Crystal & Case & Theory & Remark & s contribution to the local spin moment in the PAW sphere [electrons] & p-projected spin density integrated over the atomic PAW sphere [electrons] & d contribution to the atomic spin moment inside the PAW sphere [electrons] \\
\hline
reduced-density amorphous InGaZnO$_4$ (ρ = 4.75 g cm⁻³) & In atom (neighbours O at 1.99, 2.15, 2.16 and 2.26 Å; H at 1.84 Å; nearest metal Ga at 3.01 Å; 1.84 Å from the defect) at an O vacancy holding one H (charge 0; as H on metal; the missing O was bonded to 2 In and 1 Zn; nearest metals In at 2.1 Å, Zn at 2.5 Å, In at 2.5 Å, Zn at 2.6 Å and Zn at 3.7 Å) & HSE06 on r2SCAN geometries & a learned potential made the glass; this form is never the stable one in HSE06 & 0.004 & 0.003 & 0.002 \\